{"formula": "LiHoS₂", "sg": "R3̄m, rhombohedral", "xc": "r2SCAN+rVV10", "effective electron mass mn* in the direction of lowest mass [m₀]": 0.42, "maximum directional electron effective mass [m₀]": 0.53, "electron DOS mass [m₀]": 1.15, "energy separation to the next conduction band at the CBM [eV]": 3.42, "minimum energy separation to the next conduction band for states near the CBM [eV]": 2.99, "mh* along the lightest direction [m₀]": 0.43}
{"formula": "orthorhombic magnesium germanium nitride", "case": "temperature: 300", "xc": "Boltzmann equation in r2SCAN+rVV10", "isotropically averaged lattice contribution to the thermal conductivity at 300 K (vdW-corrected r2SCAN) [W/mK]": 66.6, "lattice contribution to the thermal conductivity along the least conducting axis at 300 K, calculated by solving the BTE with the r²SCAN functional [W/mK]": 64.26, "ratio of κL in the most conductive direction to that in the least conductive at 300 K (Boltzmann transport, r²SCAN)": 1.11, "mean phonon Γ/ω at 300 K (r2SCAN BTE) [%]": 0.4, "proportion of κL due to wave-like phonon tunnelling at 300 K (Boltzmann equation, r2SCAN) [%]": 0.0}
{"formula": "Sr₆Si₂NH", "sg": "P4/m, tetragonal", "xc": "HSE", "calculated Eg^dir [eV]": 0.82}
{"formula": "Y₃RhAu", "sg": "R3, rhombohedral", "xc": "r²SCAN", "formation energy from the elements [eV atom⁻¹]": -0.75}
{"formula": "CsRbS", "sg": "P4/nmm, tetragonal", "xc": "r2SCAN+rVV10", "total magnetic moment per atom [μB/atom]": 0.00}
{"formula": "HgTaO₃", "sg": "P3̄1m, trigonal", "xc": "r²SCAN", "effective mass of electrons [m₀]": 0.96}
{"formula": "HgCdS2", "sg": "C2/c", "xc": "r2SCAN+rVV10", "energy above the convex hull of competing phases [meV per atom]": 21}
{"formula": "NaGaI3Br", "sg": "P21/c", "xc": "r2SCAN+rVV10", "average volume per atom [Å³/atom]": 37.1}
{"formula": "Ag2CaGeS4", "sg": "I222", "xc": "r2SCAN, averaged at 300 K", "average hole effective mass [m₀]": 0.43}
{"formula": "ZrMoSb", "sg": "I4/mmm, tetragonal", "xc": "r²SCAN", "formation energy from the elements [eV atom⁻¹]": -0.46}
{"formula": "BaSrNH", "sg": "R3m, rhombohedral", "xc": "r2SCAN+rVV10", "formation energy from the elements [eV atom⁻¹]": -0.75}
{"formula": "trisodium yttrium hexafluoride (Na₃YF₆)", "sg": "P2₁, monoclinic", "xc": "r²SCAN", "density [g cm⁻³]": 3.59, "energy above the convex hull of competing phases [meV per atom]": 71, "cohesive energy [eV atom⁻¹]": 4.78}
{"formula": "KNaTeS₂", "sg": "Cmc2₁, orthorhombic", "xc": "r²SCAN", "formation energy from the elements [eV atom⁻¹]": -0.87}
{"formula": "HfWSi", "sg": "F4̄3m, cubic", "xc": "r²SCAN", "density [g cm⁻³]": 11.02, "energy above the convex hull of competing phases [meV per atom]": 1298, "cohesive energy [eV atom⁻¹]": 5.69, "DOS at the Fermi level [per eV per atom]": 0.79}
{"formula": "Pd2ZnAl", "sg": "P4/mmm", "xc": "phonons alone in r2SCAN, at 300 K", "electron mean free path λ at 300 K (r2SCAN) [nm]": 11.1}
{"formula": "chalcopyrite copper iron disulfide", "xc": "r²SCAN", "effective mass of electrons [m₀]": 1.61}
{"formula": "LaNi2N2", "sg": "I-4m2", "xc": "r²SCAN", "average volume per atom [Å³/atom]": 14.5}
{"formula": "NiCr2Se2S2", "sg": "C2/m", "xc": "r²SCAN", "electron DOS mass [m₀]": 5.97, "effective electron mass mn* in the direction of lowest mass [m₀]": 1.70, "maximum directional electron effective mass [m₀]": 3.55, "energy separation to the next conduction band at the CBM [eV]": 0.53, "DOS effective mass md* for holes [m₀]": 1.34, "mh* along the lightest direction [m₀]": 0.30}
{"formula": "CoAs₂O₆", "sg": "P3̄1m, trigonal", "xc": "r2SCAN+U", "average volume per atom [Å³/atom]": 9.9}
{"formula": "CaNiH3", "sg": "Pm-3m", "case": "compare: mixture", "xc": "LDA against the same mixture", "formation energy with respect to competing phases (LDA) [meV per atom]": -51}
{"formula": "TlAlV2O8", "sg": "C2/m", "xc": "HSE", "calculated Eg^dir [eV]": 3.70}
{"formula": "Y2CI2", "sg": "R-3m", "xc": "r2SCAN+D4", "electron DOS mass [m₀]": 2.14, "minimum energy separation to the next conduction band for states near the CBM [eV]": 2.86, "effective electron mass mn* in the direction of lowest mass [m₀]": 0.38, "maximum directional electron effective mass [m₀]": 7.48, "energy separation to the next conduction band at the CBM [eV]": 3.23, "DOS effective mass md* for holes [m₀]": 1.66}
{"formula": "BiF3", "sg": "Fm-3m", "xc": "the Bethe-Salpeter equation (on r2SCAN's bands)", "lowest singlet exciton binding energy from the Bethe–Salpeter equation [eV]": 0.405, "first bright exciton energy above S1 [meV]": 0.000, "total oscillator strength per unit volume of the lowest-energy bright exciton [per nm³]": 21.45, "polarization-maximized oscillator strength of the lowest bright excitonic transition [per nm³]": 21.5, "energy of the lowest singlet exciton relative to the lowest triplet [meV]": 87.3}
{"formula": "In7GeIrO7", "sg": "R3m", "xc": "r²SCAN", "formation energy from the elements [eV atom⁻¹]": -1.39}
{"formula": "cubic potassium hexachlorohafnate(IV)", "xc": "r2SCAN+rVV10, averaged at 300 K", "average hole effective mass [m₀]": 1.83}
{"formula": "Lu₂Ir₂Si", "sg": "Immm, orthorhombic", "xc": "r2SCAN+rVV10", "average volume per atom [Å³/atom]": 18.5}
{"formula": "BaZnGe", "sg": "P63/mmc", "xc": "r2SCAN, from the optical spectrum", "Drude plasma frequency [eV]": 1.87}
{"formula": "Pr4Sc3Rh5O18", "sg": "P21/c", "xc": "r²SCAN", "density [g cm⁻³]": 7.03, "energy above the convex hull of competing phases [meV per atom]": 43}
{"formula": "ThAu₂", "sg": "P6/mmm, hexagonal", "xc": "r²SCAN", "total magnetic moment per atom [μB/atom]": 0.00}
{"formula": "stannic sulfide (SnS₂)", "sg": "Fd3̄m, cubic", "xc": "r2SCAN, of the electrons alone, at long wavelengths", "birefringence": 0.000, "refractive index": 2.541, "experimental value": "SnS2 (CdI2 type, P-3m1): size of the birefringence = 0.69 (single crystal, at 690 nm); SnS2 (P-3m1): refractive index = 2.16 (along c)"}
{"formula": "SrZnAsF", "sg": "P4/nmm, tetragonal", "xc": "an optimally tuned hybrid with spin-orbit coupling", "calculated band gap Eg [eV]": 1.68}
{"formula": "KPt2B2", "sg": "Cmcm", "xc": "r²SCAN", "spectral width of the transparent region above the lowest plasmon frequency [eV]": 1.25, "spectral bandwidth of optical hyperbolicity [eV]": 0.84, "chroma √(a*² + b*²)": 10, "lightness L*": 51, "a* value": -1, "CIE 1976 colour parameter b*": -10}